(101) face of α-cristobalite (SiO2) bearing 4.9 single silanols (≡Si–OH) per square nanometre, reaction Mg-O-H* + TiCl4 → Mg-O-TiCl3* + HCl (next cycle's ligand exchange; following O-H* + MgCp2 → O-Mg(C5H5)* + CpH and then O-Mg(C5H5)* + H2O → O-Mg(OH)* + CpH; the grafted Mg is bonded to two O and one OH of the surface), computational cell spanning 1.63 nm^2 by r2SCAN+rVV10 (remark: this method missed its lab check on barriers; the reference surface relaxed to a lower form; the starting fragment isn't quite the equation's) -> TS energy relative to isolated reactants -0.61 eV, reverse barrier height measured from the adsorbed product state 0.27 eV
Zn on W's site in amorphous W39Si23N38, mean over sites by PBEsol on r2SCAN geometries (remark: not checked against measurements; a learned potential made the glass) -> substitution energy relative to bulk Zn and bulk W 0.56 eV
sapphire (Al2O3), pair made of substitutional carbon on the aluminum site and substitutional lanthanum on the aluminum site, charge 0, C1 symmetry, atom: the defect's C, with 3 O as neighbours by r2SCAN meta-GGA -> ω_E (stiffest axis, all other atoms clamped) 1123 cm⁻¹, single-atom vibrational frequency along the axis of intermediate stiffness with all other atoms frozen 933 cm⁻¹, single-atom vibrational frequency in the softest direction with all other atoms frozen 713 cm⁻¹
wurtzite GaN (P63mc), Be on Ga's site next to Ca on Ga's site, net spin 1 μB at charge +1 and 0 μB at charge 0 by r2SCAN meta-GGA (remark: one charge would lose its carrier to a band; from an extrapolated curve; such barriers missed their lab check, and real ones can be far lower) -> Marcus activation energy for electron capture by the defect in charge state +1 0.91 eV, ΔE_b for hole capture, q = 0 (classical, from potential energy curves along the configuration coordinate) 0.22 eV, ΔE_b for h⁺ capture (Marcus), initial charge state 0 0.23 eV
C-type Sc2O3, interstitial gold atom, in the lowest-energy configuration along its migration path by HSE06 hybrid DFT (remark: a rival form or path lies close; not checked against measurements) -> P_min (q = +1, E_F at VBM), lowest principal value of the elastic dipole tensor P_ij (P > 0 for expansion) 11.9 eV, intermediate principal value of the elastic dipole tensor (positive = expansive) for charge state +1, Fermi level at the VBM 17.5 eV, highest principal component of the elastic dipole tensor, P_max (charge state +1, Fermi level at the valence band maximum, positive for expansion of the host) 21.2 eV
pyridine molecules on clean GaSb(110), molecular adsorption, coverage 0.63 nm⁻² by r2SCAN+rVV10 -> net Bader charge of the adsorbate 0.05 e, adsorbate-induced shift of the vacuum level -0.84 eV
metal-insulator-metal structure with W(110) electrodes and an amorphous Al2O3 dielectric, W atom (bonded to 1 O at 2.23 Å, 8 W at 2.67 to 3.27 Å and 2 Al at 3.00 to 3.13 Å; in the electrode's outer plane) in a stack by r2SCAN ΔSCF (remark: atoms' shifts narrowly missed their lab check; one small model of the interface; the stack has a lower, rebuilt form) -> W 4f7/2 BE (vs. E_F, calibrated to one measured line) 31.20 eV, W 4f BE shift vs. the electrode-interior average 0.10 eV
oxygen interstitial in low-density a-InGaZnO4 with a density of 5.24 g cm⁻³, avg. over sites by DD-PBE0 (remark: a learned potential made the glass; not checked against measurements; it may sooner change its charge at most sites; a lower hop is often missed) -> lowest single-hop barrier (charge 0, the O-O bond passes to another pair of O) 1.59 eV
reaction Ir(MeCp)(cod)* → Ir(cyclo[CCH2CH2CHCHCH2CH2CH])(MeCp)* + H* on Ir(211) precovered with 7.7 O per nm², 1.82 nm² cell, cod: 1,5-cyclooctadiene by r2SCAN+rVV10//rev-vdW-DF2 (remark: the same calculation in rev-vdW-DF2 missed its lab check on clean surfaces' barriers; an adsorbed state may be short-lived) -> activation barrier relative to the adsorbed reactant 1.37 eV
single Cl atom, free-standing graphene, 21.8° tilt grain boundary of 5- and 7-rings by r2SCAN+rVV10 (remark: r2SCAN+rVV10 missed the one such barrier measured; bonds of the sheet break open) -> TS energy for crossing the sheet (free-atom reference) 7.66 eV, energy of the penetration transition state referenced to ½ Cl2 8.95 eV, transition-state energy for passing through, relative to an adatom on the pristine sheet 8.54 eV
MeCp-covered Rh(100), periodic surface cell of 1.16 square nanometres by rev-vdW-DF2 (remark: not checked against measurements; a forced packing, past saturation) -> mean energy of formation per adsorbate from CH4(g) and H2(g) at 4.3 per nm² 5.19 eV
F migration toward the interior of TiSi at its Si/Ti-terminated (210) facet, axes b < c < a, 1.0 F atoms/nm², from its most stable site up to 2.15 Å deep to that 2.15 to 4.3 Å deep by RPBE on rescaled rev-vdW-DF2 geometries (remark: not checked against measurements; a host atom moved far off its site; the saddle leads to a state with a displaced host atom) -> ZPE-uncorrected overall barrier 1.06 eV
gas-phase dissociative ionization e⁻ + Hf(OMe)4(OMe2) → Hf(OMe)4⁺ + Me2O + 2 e⁻ by PBE0-D3(BJ)//ωB97X-D3(BJ) (remark: not checked against measurements) -> minimum energy thermochemically required for the reaction at 0 K 9.33 eV
amorphous In-Ga-Zn oxide (In:Ga:Zn = 3:1:1), In atom (bonded to 5 O at 2.04 to 2.21 Å), defect-free, quenched sample 8 by r2SCAN meta-GGA (remark: such values missed their lab check, which had only other elements; a learned potential made the glass) -> C_Q(¹¹⁵In) 88 MHz, EFG asymmetry parameter η 0.80
Mo(110)/w-Al0.67Sc0.33N(0001)/Mo(110) capacitor in short circuit, 8 cation planes thick, ordered alloy with zigzag chains of the rarer cation, at +1% biaxial strain, bcc Mo strained to fit the film, abrupt single-domain model, at the interface that the polarization points toward by r2SCAN+rVV10 (remark: not checked against measurements) -> interfacial Sc–Mo contact density (Sc in the film, Mo in the electrode) 15.4 per nm², minimum d(Sc–Mo) across the interface (film Sc, electrode Mo) 2.75 Å, average length of interfacial contacts between Sc atoms of the film and Mo atoms of the electrode 3.44 Å
bixbyite In2O3, pair made of substitutional gallium on the indium site and an indium-site vacancy, first In site 6-coordinate by O, mean 2.19 Å, second In site 6-coordinate by O, mean 2.19 Å, spin-only moments 1 μB (charge 0) and 0 μB (charge -1) by DD-r2SCAN (remark: the host also self-traps holes; such values missed their lab check) -> emission FWHM at 0 K for hole capture in charge state -1 0.52 eV